Calculated properties

MgLa2GeO6 in R-3, As substituting for O, 1 in 18 by r2SCANh => calculated largest spacing between adjacent energy levels near the Fermi level 1.476 eV, calculated ε(lowest unoccupied) − ε(highest occupied) 0.000 eV
InPd₄BiSb₂ in No. 44 by r²SCAN => S-wave velocity of the polycrystalline material 1.661 km/s, ΘD (elastic) 202.8 K
MgSc₄Ag₅ in No. 123, neutral Mg on the Sc site (site 2 of 2), 40-atom supercell, referenced to the pure elements by r²SCAN => E_form 0.16 eV
Mg₃Rh₃In in No. 166, Co replacing Rh, 16.7% Co-doped by WC => N(E) within ~0.4 eV of EF 0.489 states/eV per atom
(110) Ir₃CoSi₂ surface in No. 26, d_slab = 3.5 Å by r²SCAN (remark: doubtful) => work function Φ 4.92 eV
GaAl₅N₄P₂ in No. 156 by r²SCAN => a 3.339 Å, unit-cell edge length c 16.52 Å
AgIn in No. 191 by r²SCAN => a 5.739 Å, unit-cell edge length c 4.797 Å, volumetric mass density 8.106 g cm⁻³, mean nearest-neighbour distance 2.885 Å, minimum interatomic distance 2.870 Å
(11-20) Pt₂Al₃ surface in No. 164, d_slab = 4.2 Å by vdW-DF-cx (remark: doubtful: it includes the strain energy of another functional's geometry) => surface energy γ 1.83 J/m2
BaCaZnIn in F-43m, (110) surface, 13.9 Å film by PBEsol+D3 (remark: doubtful: it includes the strain energy of another functional's geometry) => surface energy γ 0.74 J/m2
(100) ScSeS surface in No. 2, d_slab = 11.2 Å by r²SCAN (remark: doubtful: the k-mesh, or the interpolation on it, may be too coarse) => electron affinity χ 4.17 eV
(001) La₂AsSe surface in No. 141, d_slab = 9.1 Å by MS1 => N(E) within ~0.2 eV of EF 0.413 states/eV per atom
Cr₂Ga₂Se₅S in No. 8 by r2SCAN+rVV10 => electron effective mass m* 0.80 m₀
RbScS2 in R-3m, (11-20) surface, 11.4 Å film by LDA => ionization potential (IP) 4.59 eV
ZrTiSi2 in Pmn21, (100) surface, 7.4 Å film by r²SCAN (remark: doubtful: it includes the strain energy of another functional's geometry) => surface energy γ 1.92 J/m2
CuC₄N₆ in No. 136 by r2SCAN+rVV10 => magnetic moment 0.09 μB/atom
Zr₂Nb₃TaGe₄ in No. 6 by MS-PBEl (remark: doubtful: it includes the strain energy of another functional's geometry) => formation enthalpy -0.64 eV atom⁻¹
Ti₃IrPdIn₃ in No. 174, Mn replacing Ti, substituted fraction x = 1/9 by LDA => N(E) within ~0.4 eV of EF 0.758 states/eV per atom, spin polarization ratio near the Fermi energy 0.71 %, total spin moment per cell 3.967 μB, maximum local spin moment 3.751 μB
V3Mo5N8 in P2/m, neutral Mo vacancy (site 1 of 4), 32-atom cell, from the pure elements by HSE06 (remark: doubtful: it includes the strain energy of another functional's geometry) => E_form 3.32 eV
(100) Nb₅V surface in No. 12, d_slab = 19.4 Å by r²SCAN => surface energy γ 2.29 J/m2
(0001) Mg₂PtSn surface in No. 194, d_slab = 8.4 Å by LDA => work function Φ 2.97 eV
Ta₅V₂C₇ in No. 166, W replacing Ta (site 3 of 3), 6.67% W-doped by r²SCAN => N(E) within ~0.4 eV of EF 0.385 states/eV per atom
NiCuAl₃ in No. 156, Fe replacing Ni, 16.7% Fe-doped by MS-PBEl => N(E) within ~0.4 eV of EF 0.225 states/eV per atom
Hf₃Si₂ in No. 127 by MVS => N(E) within ~0.4 eV of EF 0.531 states/eV per atom
Sr₆SeTe₅ in No. 12, neutral missing Sr atom (site 1 of 2), supercell of 36 atoms by HISS (remark: doubtful) => total spin moment per cell 2 μB
Ir7Rh in Fm-3m, neutral Rh vacancy, 32-atom cell, Rh-rich by mBEEF (remark: doubtful: it includes the strain energy of another functional's geometry) => E_form 2.24 eV
RuRhNiAl₃ in No. 99 by HSE06 => incompressibility 202 GPa
YPd₄Au₃ in No. 51, Fe replacing Pd (site 1 of 2), substituted fraction x = 1/16 by MACE-MPA-0 (machine-learned potential) => substitution energy E_sub 1.14 eV
ScPtAg in No. 129 by PET-MAD-S 1.6 (machine-learned potential) (remark: without LO-TO splitting) => ω_max(Γ) 209 1/cm
La₄MnOSe₆ in No. 186, Sb replacing Se (5-fold site), substituted fraction x = 1/12 by PBEsol => substitution energy E_sub 2.31 eV
Mg₄Zn₄S₅Se₃ in No. 156, neutral missing Zn atom (site 1 of 4), supercell of 48 atoms by r2SCAN+rVV10 => total spin moment per cell 2 μB, maximum local spin moment 0.303 μB
ε-Fe₅Al₈, Zn replacing Fe (13-fold site), substituted fraction x = 1/10 by HSE06 => N(E) within ~0.4 eV of EF 0.281 states/eV per atom, spin polarization ratio near the Fermi energy -1.13 %, total spin moment per cell 20.8 μB, maximum local spin moment 2.880 μB
(110) Mg₅Rh₄Pd surface in No. 123, d_slab = 8.8 Å by r2SCAN+rVV10 (remark: doubtful: it includes the strain energy of another functional's geometry) => surface energy γ 1.83 J/m2